DFT results

| compound | symmetry | system | theory | remark | result |
|---|---|---|---|---|---|
| monoclinic FePd3Ag | C2/m, monoclinic | - | PBEsol | doubtful: the cells may differ in a second way, such as a distortion that only some of them made, so their differences needn't come from the stated change | density of states within about 0.4 eV of the Fermi energy 0.769 states/eV per atom; near-E_F spin polarization -29.18 %; maximum spin magnetic moment on a single atom 2.961 μB |
| Ti2Rh | I4/mmm | - | r²SCAN+SOC | - | density of states within about 0.4 eV of the Fermi energy 0.559 states/eV per atom |
| monoclinic La4BiAsSe2 | P2/m, monoclinic | - | HISS | - | density of states within about 0.4 eV of the Fermi energy 0.337 states/eV per atom |
| orthorhombic LaY3As4 | Cmmm, orthorhombic | - | LDA | - | density of states within about 0.4 eV of the Fermi energy 0.133 states/eV per atom |
| delta-Pd2Al3 | P-3m1, trigonal | - | HSEsol | - | density of states within about 0.4 eV of the Fermi energy 0.193 states/eV per atom |
| trigonal HfTaSe3Te | P3m1, trigonal | neutral Ta-on-Hf antisite, cell size N_atoms = 24 | LDA | - | density of states within about 0.4 eV of the Fermi energy 0.453 states/eV per atom |
| tetragonal Ca2RhPt3Sn4 | P-4m2, tetragonal | neutral Ca monovacancy, cell size N_atoms = 30 | PBEsol | - | density of states within about 0.4 eV of the Fermi energy 0.465 states/eV per atom |
| tetragonal Ti2MnPt2PdAl2 | P-4m2, tetragonal | neutral Pt monovacancy (next to 4 Al, 4 Mn and 4 Ti), cell size N_atoms = 32 | rev-vdW-DF2 | - | density of states within about 0.4 eV of the Fermi energy 0.553 states/eV per atom |
| tetragonal ZrPt6Sn | P4/mmm, tetragonal | - | r2SCAN | - | density of states within about 0.4 eV of the Fermi energy 0.296 states/eV per atom |
| tetragonal Ba2Ag3In4Ga | P-4m2, tetragonal | neutral Ag monovacancy (4-fold site), cell size N_atoms = 30 | r2SCAN | - | density of states within about 0.4 eV of the Fermi energy 0.513 states/eV per atom |
| tetragonal Zr5NbCN5 | P4/mmm, tetragonal | neutral N monovacancy (next to 1 Nb and 5 Zr), cell size N_atoms = 48 | PBEsol | - | density of states within about 0.4 eV of the Fermi energy 0.309 states/eV per atom |
| Hf7NbIn4 | Cm | - | r2SCAN | - | density of states within about 0.4 eV of the Fermi energy 0.706 states/eV per atom; polycrystalline shear modulus in the Voigt-Reuss-Hill approximation 51.11 GPa; VRH-averaged elastic modulus E 133.5 GPa; Hill-averaged Poisson ratio 0.306; longitudinal wave speed c_L in a polycrystal 3.957 km/s; polycrystalline shear wave velocity 2.092 km/s |
| rhombohedral Sn2AsTe | R-3m, rhombohedral | Se-on-Te substitution, substituted fraction x = 1/7 | PBEsol | - | density of states within about 0.4 eV of the Fermi energy 0.457 states/eV per atom |
| rhombohedral In4AlN3P2 | R3m, rhombohedral | C-on-N substitution (next to 4 In), 11.1% C substitution | r2SCAN | - | density of states within about 0.4 eV of the Fermi energy 0.092 states/eV per atom |
| orthorhombic Mn12W2CrFe | Imm2, orthorhombic | - | r2SCAN | doubtful | density of states within about 0.4 eV of the Fermi energy 0.819 states/eV per atom; near-E_F spin polarization 18.33 %; maximum spin magnetic moment on a single atom 3.620 μB |
| rhombohedral La8PtAs3Te4 | R-3m, rhombohedral | Br-on-Te substitution (site 1 of 2), substituted fraction x = 1/8 | HSE06 | - | density of states within about 0.4 eV of the Fermi energy 0.521 states/eV per atom |
| hexagonal PdAuAg6 | P-6m2, hexagonal | neutral Ag self-interstitial, cell size N_atoms = 24 | rMS-RPBEl | - | density of states within about 0.4 eV of the Fermi energy 0.277 states/eV per atom |
| tetragonal CaCrNiAs2 | I-4m2, tetragonal | Cu-on-Cr substitution, substituted fraction x = 1/5 | r²SCAN+rVV10 | doubtful | density of states within about 0.4 eV of the Fermi energy 0.474 states/eV per atom; near-E_F spin polarization 33.30 %; cell spin magnetic moment 6.649 μB; maximum spin magnetic moment on a single atom 2.604 μB |
| Ca2AgIn | Fm-3m | Pt substituting for Ag, 1 in 8 | r2SCAN | - | density of states within about 0.4 eV of the Fermi energy 0.589 states/eV per atom |
| Sc2OS2 | P4/nmm | - | r²SCAN+D3(BJ) | - | density of states within about 0.4 eV of the Fermi energy 0.172 states/eV per atom |
| cubic ordered Ba0.5Sr0.25Ca0.25 | F-43m, cubic | neutral Ba-on-Ca antisite, cell size N_atoms = 32 | HSE06 | - | density of states within about 0.4 eV of the Fermi energy 1.206 states/eV per atom |
| monoclinic ordered Mg2.5Zn0.5In | C2/m, monoclinic | neutral In monovacancy, cell size N_atoms = 32 | LDA | - | density of states within about 0.4 eV of the Fermi energy 0.400 states/eV per atom |
| Cr3Si-type Mo3Pt | - | Pd-on-Mo substitution, 2.08% Pd substitution | HSE06 | doubtful | density of states within about 0.4 eV of the Fermi energy 0.757 states/eV per atom |
| trigonal Nb5V3C3N5 | P3m1, trigonal | - | v2-sregTM | - | density of states within about 0.4 eV of the Fermi energy 0.520 states/eV per atom |